Relaxed structures from a DFT study of Si2Cl6 adsorbed on Si-terminated C54-TiSi2(111) precovered with 13.2 F per nm²

They can include metastable forms and reference structures, such as a clean host or a free molecule. Learned potentials proposed many of the starting structures, and made any amorphous part.

A slab (Cl6F18Si50Ti24), relaxed in rev-vdW-DF2 with the first 30 atoms held:
98
Lattice="11.8869 0 0 -3.2621 11.4608 0 0 0 27.5" pbc="T T F"
Si 0.07 2.651 6
Si 6.014 2.651 6
Si 2.945 6.471 6
Si 8.889 6.471 6
Si -0.123 10.292 6
Si 5.82 10.292 6
Si 3.042 1.896 6.934
Si 8.986 1.896 6.934
Si -0.026 5.716 6.934
Si 5.917 5.716 6.934
Si 2.849 9.536 6.934
Si 8.792 9.536 6.934
Ti 5.072 0.384 7.256
Ti 11.016 0.384 7.256
Ti 2.004 4.204 7.256
Ti 7.947 4.204 7.256
Ti -1.065 8.024 7.256
Ti 4.879 8.024 7.256
Ti -0.968 3.448 8.19
Ti 4.975 3.448 8.19
Ti 1.907 7.269 8.19
Ti 7.85 7.269 8.19
Ti -1.162 11.089 8.19
Ti 4.782 11.089 8.19
Si 1.062 1.936 8.512
Si 7.005 1.936 8.512
Si 3.937 5.757 8.512
Si 9.88 5.757 8.512
Si 0.868 9.577 8.512
Si 6.812 9.577 8.512
Si 3.972 1.174 9.429
Si 9.959 1.202 9.414
Si 0.934 5.035 9.415
Si 6.894 4.991 9.422
Si -2.094 8.819 9.44
Si 3.831 8.86 9.421
Si 2.877 3.455 9.645
Si 5.744 7.257 9.632
Si 8.891 3.444 9.737
Si -0.125 7.278 9.732
Si 2.69 11.098 9.705
Si 8.647 11.086 9.687
Si 2.863 6.523 10.6
Si -0.023 2.662 10.664
Si 5.964 2.709 10.686
Si 8.885 6.505 10.707
Si 5.734 10.283 10.72
Ti 4.838 4.986 10.944
Ti 7.759 8.769 10.916
Si -0.217 10.293 10.861
Ti 7.922 1.157 10.95
Ti -1.05 4.992 11.04
Ti 1.845 8.806 11.027
Ti 1.998 1.128 11.06
Si 6.754 6.519 11.814
Ti 10.816 0.407 11.887
Ti 1.859 4.175 11.873
Ti 7.828 4.223 11.928
Ti 4.74 7.931 11.924
Ti 4.98 0.378 11.973
Si 3.943 2.745 11.974
Ti -1.151 7.944 11.988
Si 1.042 6.526 12.145
Si 9.899 2.726 12.185
Si -2.36 10.272 12.198
Si 3.843 10.364 12.197
Si 3.575 5.551 13.204
Si 7.677 1.869 13.259
F 4.597 1.975 13.393
Si 10.119 5.48 13.422
Si 1.332 9.271 13.447
F 2.043 1.175 13.479
Si 0.448 1.675 13.597
F 0.94 3.317 13.598
F 6.877 3.281 13.692
F 3.784 7.185 13.655
F 8.514 5.151 13.815
F -1.974 7.131 13.767
F -2.298 10.262 13.849
F 1.159 10.936 13.81
F 6.654 10.989 13.831
F -0.21 8.839 13.881
F 5.891 8.595 13.958
Si 5.274 10.107 14.073
F 4.072 4.937 14.61
F 8.047 1.386 14.749
F -1.038 4.995 14.761
F 2.135 8.867 14.779
F 0.115 1.513 15.15
F 4.918 10.253 15.606
Cl 8.231 8.319 16.261
Cl -0.465 11.383 16.563
Cl -0.518 7.405 17.026
Si -2.174 8.419 17.68
Si -1.59 10.647 18.106
Cl -0.03 0.298 18.332
Cl 9.025 7.557 19.405
Cl -0.485 10.71 19.829

A slab (Cl6F18Si50Ti24), relaxed in rev-vdW-DF2 with the first 30 atoms held:
98
Lattice="11.8869 0 0 -3.2621 11.4608 0 0 0 27.5" pbc="T T F"
Si 0.07 2.651 6
Si 6.014 2.651 6
Si 2.945 6.471 6
Si 8.889 6.471 6
Si -0.123 10.292 6
Si 5.82 10.292 6
Si 3.042 1.896 6.934
Si 8.986 1.896 6.934
Si -0.026 5.716 6.934
Si 5.917 5.716 6.934
Si 2.849 9.536 6.934
Si 8.792 9.536 6.934
Ti 5.072 0.384 7.256
Ti 11.016 0.384 7.256
Ti 2.004 4.204 7.256
Ti 7.947 4.204 7.256
Ti -1.065 8.024 7.256
Ti 4.879 8.024 7.256
Ti -0.968 3.448 8.19
Ti 4.975 3.448 8.19
Ti 1.907 7.269 8.19
Ti 7.85 7.269 8.19
Ti -1.162 11.089 8.19
Ti 4.782 11.089 8.19
Si 1.062 1.936 8.512
Si 7.005 1.936 8.512
Si 3.937 5.757 8.512
Si 9.88 5.757 8.512
Si 0.868 9.577 8.512
Si 6.812 9.577 8.512
Si 3.999 1.176 9.435
Si 9.94 1.211 9.403
Si 0.938 5.035 9.43
Si 6.899 5.009 9.414
Si -2.121 8.841 9.429
Si 3.828 8.827 9.435
Si 2.884 3.459 9.641
Si 8.857 3.437 9.696
Si 5.786 7.242 9.698
Si -0.159 7.288 9.7
Si 2.721 11.086 9.746
Si 8.651 11.083 9.682
Si -0.045 2.723 10.578
Si 8.796 6.516 10.598
Si 5.756 10.333 10.614
Si 5.981 2.658 10.723
Si 2.871 6.472 10.798
Si -0.21 10.328 10.831
Ti 7.968 1.142 11.037
Ti 1.94 1.199 10.978
Ti 4.893 4.948 10.963
Ti -1.087 5.029 11.015
Ti 1.821 8.804 11.01
Ti 7.737 8.79 10.979
Ti 10.842 0.388 11.878
Ti 1.843 4.126 11.909
Ti 7.848 4.162 11.922
Ti -1.26 7.964 11.94
Ti 4.814 7.971 11.936
Ti 4.99 0.348 12.022
Si 3.926 2.702 11.951
Si 9.935 2.697 12.066
Si 6.876 6.449 12.073
Si 3.871 10.299 12.108
Si 0.86 6.559 12.175
Si -2.283 10.36 12.186
Si 0.619 1.922 13.191
Si 9.464 5.69 13.244
Si 6.517 9.425 13.257
F 4.438 1.987 13.415
Si 4.385 5.349 13.397
Si 1.255 9.223 13.442
F 0.597 3.602 13.534
Si 7.661 1.639 13.591
F 9.463 7.352 13.621
F 7.192 3.275 13.749
F 6.746 11.061 13.668
F 2.884 4.753 13.837
F 1.042 6.462 13.81
F 4.139 6.998 13.753
F -0.291 8.721 13.836
F -2.17 10.404 13.821
F 0.991 10.871 13.774
F 6.487 0.899 14.428
F 1.22 1.496 14.618
F 8.836 1.667 14.691
F 5.245 4.952 14.683
F 9.96 5.162 14.676
F 6.995 8.82 14.665
F 2.1 8.866 14.747
Cl 3.664 2.546 16.551
Cl 11.043 0.387 16.831
Cl 0.627 3.933 16.854
Cl -1.028 10.513 16.916
Si 1.943 2.586 17.666
Si 0.977 0.424 17.772
Cl 2.418 3.201 19.562
Cl -2.571 11.379 19.737

A slab (Cl6F18Si50Ti24), relaxed in rev-vdW-DF2 with the first 30 atoms held:
98
Lattice="11.8869 0 0 -3.2621 11.4608 0 0 0 27.5" pbc="T T F"
Si 0.07 2.651 6
Si 6.014 2.651 6
Si 2.945 6.471 6
Si 8.889 6.471 6
Si -0.123 10.292 6
Si 5.82 10.292 6
Si 3.042 1.896 6.934
Si 8.986 1.896 6.934
Si -0.026 5.716 6.934
Si 5.917 5.716 6.934
Si 2.849 9.536 6.934
Si 8.792 9.536 6.934
Ti 5.072 0.384 7.256
Ti 11.016 0.384 7.256
Ti 2.004 4.204 7.256
Ti 7.947 4.204 7.256
Ti -1.065 8.024 7.256
Ti 4.879 8.024 7.256
Ti -0.968 3.448 8.19
Ti 4.975 3.448 8.19
Ti 1.907 7.269 8.19
Ti 7.85 7.269 8.19
Ti -1.162 11.089 8.19
Ti 4.782 11.089 8.19
Si 1.062 1.936 8.512
Si 7.005 1.936 8.512
Si 3.937 5.757 8.512
Si 9.88 5.757 8.512
Si 0.868 9.577 8.512
Si 6.812 9.577 8.512
Si 9.956 1.21 9.402
Si 0.956 5.026 9.411
Si 6.869 4.987 9.429
Si -2.102 8.808 9.449
Si 3.843 8.851 9.418
Si 3.993 1.167 9.461
Si 5.763 7.244 9.64
Si 2.897 3.429 9.701
Si 8.872 3.464 9.714
Si -0.127 7.269 9.73
Si 2.725 11.081 9.675
Si 8.636 11.09 9.687
Si 5.899 2.685 10.647
Si 2.859 6.541 10.599
Si 0.012 2.672 10.675
Si 8.858 6.468 10.713
Si 5.728 10.303 10.717
Si -0.272 10.264 10.814
Ti 7.738 8.747 10.916
Ti 7.957 1.212 10.953
Ti -1.023 5 11.024
Ti 4.814 4.981 10.991
Ti 1.84 8.836 11.023
Ti 2.011 1.127 11.101
Ti 4.975 0.347 11.88
Ti 10.805 0.424 11.879
Ti 1.865 4.207 11.902
Si 6.747 6.489 11.876
Ti 4.78 7.979 11.895
Ti 7.757 4.11 11.964
Ti -1.191 7.913 11.985
Si 9.92 2.742 12.095
Si 1.047 6.558 12.165
Si -2.392 10.251 12.183
Si 3.833 10.41 12.211
Si 3.994 2.673 12.259
Si 6.639 1.767 13.19
Si 3.523 5.723 13.26
Si 10.127 5.425 13.411
Si 1.217 9.382 13.425
F 1.962 1.139 13.463
Si 0.399 1.716 13.602
F 0.962 3.338 13.599
F 6.596 3.434 13.605
F 3.724 7.399 13.583
F 0.933 11.028 13.74
F 8.562 4.976 13.838
F 9.843 7.066 13.752
F -2.398 10.27 13.836
F 6.593 11.163 13.825
F 3.891 2.863 13.897
F 5.927 8.729 13.934
F -0.298 8.842 13.852
Si 5.256 10.219 14.075
F 7.386 1.318 14.566
F -0.975 4.993 14.737
F 3.921 5.314 14.758
F 2.035 9.033 14.761
F 0.07 1.576 15.156
F 4.926 10.348 15.613
Cl 8.193 8.321 16.248
Cl -0.532 11.419 16.561
Cl -0.548 7.434 17.007
Si -2.212 8.431 17.667
Si -1.655 10.665 18.098
Cl 11.776 0.292 18.315
Cl 8.995 7.558 19.389
Cl -0.561 10.742 19.827

A slab (Cl6F18Si50Ti24), relaxed in rev-vdW-DF2 with the first 30 atoms held:
98
Lattice="11.8869 0 0 -3.2621 11.4608 0 0 0 27.5" pbc="T T F"
Si 0.07 2.651 6
Si 6.014 2.651 6
Si 2.945 6.471 6
Si 8.889 6.471 6
Si -0.123 10.292 6
Si 5.82 10.292 6
Si 3.042 1.896 6.934
Si 8.986 1.896 6.934
Si -0.026 5.716 6.934
Si 5.917 5.716 6.934
Si 2.848 9.536 6.934
Si 8.792 9.536 6.934
Ti 5.072 0.384 7.256
Ti 11.016 0.384 7.256
Ti 2.004 4.204 7.256
Ti 7.947 4.204 7.256
Ti -1.065 8.024 7.256
Ti 4.878 8.024 7.256
Ti -0.968 3.448 8.19
Ti 4.975 3.448 8.19
Ti 1.907 7.269 8.19
Ti 7.85 7.269 8.19
Ti -1.162 11.089 8.19
Ti 4.782 11.089 8.19
Si 1.062 1.936 8.512
Si 7.005 1.936 8.512
Si 3.937 5.757 8.512
Si 9.88 5.757 8.512
Si 0.868 9.577 8.512
Si 6.812 9.577 8.512
Si 3.996 1.183 9.441
Si 9.963 1.183 9.425
Si 0.966 5.018 9.432
Si 6.878 4.979 9.42
Si -2.11 8.826 9.435
Si 3.826 8.839 9.423
Si 5.748 7.253 9.636
Si 2.901 3.414 9.675
Si 8.88 3.453 9.723
Si -0.144 7.249 9.699
Si 2.733 11.081 9.666
Si 8.636 11.079 9.727
Si 5.91 2.672 10.63
Si -0.224 10.325 10.622
Si 0.015 2.656 10.684
Si 2.825 6.507 10.652
Si 8.877 6.472 10.727
Si 5.714 10.302 10.777
Ti 7.742 8.74 10.911
Ti 7.947 1.192 10.97
Ti -1.02 4.972 11.033
Ti 4.83 4.968 10.952
Ti 1.797 8.822 10.991
Ti 2.014 1.141 11.093
Ti 4.931 0.346 11.843
Si 6.73 6.489 11.84
Ti 1.929 4.196 11.878
Ti -1.14 8.024 11.899
Ti 4.739 7.965 11.909
Ti 10.841 0.382 11.975
Ti 7.762 4.107 11.958
Si 9.921 2.716 12.097
Si -2.276 10.211 12.112
Si 3.705 10.359 12.221
Si 4.019 2.672 12.265
Si 0.934 6.464 12.33
Si 6.596 1.764 13.174
Si 3.645 5.659 13.241
Si 0.531 9.535 13.267
Si 10.13 5.475 13.404
F 1.785 1.2 13.492
F 3.581 7.363 13.549
F 8.728 10.695 13.526
Si 0.297 1.938 13.648
F 6.615 3.433 13.606
F 0.975 3.486 13.637
F 0.581 11.217 13.57
F 8.504 5.157 13.75
F -1.842 7.131 13.77
F 3.82 2.874 13.899
F 5.812 8.758 13.927
F 0.91 6.635 13.982
F 6.298 11.256 13.955
Si 5.05 10.206 14.117
F 7.222 1.28 14.597
F 1.272 9.157 14.645
F 4.345 5.342 14.651
F -1.138 4.877 14.753
F -0.03 1.8 15.202
F 4.625 10.218 15.638
Cl 7.723 7.355 16.103
Cl -1.281 10.722 16.289
Cl -1.069 6.923 17.329
Cl 7.468 11.034 17.442
Si 9.004 7.808 17.645
Si -2.607 10.132 17.743
Cl 8.186 7.135 19.395
Cl -1.858 10.663 19.57

A slab (F18Si48Ti24), relaxed in rev-vdW-DF2 with the first 30 atoms held:
90
Lattice="11.8869 0 0 -3.2621 11.4608 0 0 0 27.5" pbc="T T F"
Si 0.07 2.651 6
Si 6.014 2.651 6
Si 2.945 6.471 6
Si 8.889 6.471 6
Si -0.123 10.292 6
Si 5.82 10.292 6
Si 3.042 1.896 6.934
Si 8.986 1.896 6.934
Si -0.026 5.716 6.934
Si 5.917 5.716 6.934
Si 2.849 9.536 6.934
Si 8.792 9.536 6.934
Ti 5.072 0.384 7.256
Ti 11.016 0.384 7.256
Ti 2.004 4.204 7.256
Ti 7.947 4.204 7.256
Ti -1.065 8.024 7.256
Ti 4.879 8.024 7.256
Ti -0.968 3.448 8.19
Ti 4.975 3.448 8.19
Ti 1.907 7.269 8.19
Ti 7.85 7.269 8.19
Ti -1.162 11.089 8.19
Ti 4.782 11.089 8.19
Si 1.062 1.936 8.512
Si 7.005 1.936 8.512
Si 3.937 5.757 8.512
Si 9.88 5.757 8.512
Si 0.868 9.577 8.512
Si 6.812 9.577 8.512
Si 3.994 1.176 9.438
Si 9.942 1.212 9.4
Si 0.936 5.035 9.429
Si 6.899 5.009 9.413
Si -2.12 8.843 9.429
Si 3.828 8.828 9.434
Si 2.882 3.46 9.643
Si 8.857 3.437 9.694
Si 5.786 7.242 9.697
Si -0.16 7.289 9.698
Si 2.719 11.089 9.748
Si 8.653 11.083 9.684
Si -0.047 2.724 10.577
Si 8.795 6.516 10.596
Si 5.759 10.331 10.612
Si 5.982 2.655 10.727
Si 2.874 6.473 10.795
Si -0.211 10.334 10.834
Ti 7.972 1.14 11.029
Ti 1.932 1.203 10.994
Ti 4.894 4.947 10.962
Ti -1.088 5.029 11.014
Ti 1.82 8.806 11.007
Ti 7.74 8.789 10.98
Ti 10.838 0.385 11.874
Ti 1.841 4.126 11.911
Ti 7.849 4.16 11.92
Ti -1.26 7.964 11.937
Ti 4.815 7.97 11.936
Ti 4.998 0.35 12.032
Si 3.925 2.702 11.952
Si 9.938 2.696 12.071
Si 6.876 6.447 12.072
Si 3.876 10.298 12.102
Si 0.863 6.563 12.165
Si -2.279 10.364 12.194
Si 0.58 1.937 13.216
Si 9.46 5.692 13.239
Si 6.517 9.424 13.255
F 4.406 2.002 13.429
Si 4.39 5.343 13.395
Si 1.254 9.217 13.437
F 0.589 3.622 13.538
Si 7.658 1.63 13.57
F 9.458 7.355 13.616
F 7.196 3.266 13.745
F 6.758 11.058 13.669
F 2.889 4.743 13.837
F 1.056 6.458 13.799
F 4.143 6.99 13.753
F -0.287 8.708 13.835
F -2.142 10.418 13.827
F 0.982 10.863 13.773
F 6.454 0.886 14.367
F 1.03 1.513 14.692
F 8.805 1.629 14.698
F 5.244 4.94 14.685
F 9.952 5.165 14.672
F 6.99 8.816 14.664
F 2.107 8.862 14.738
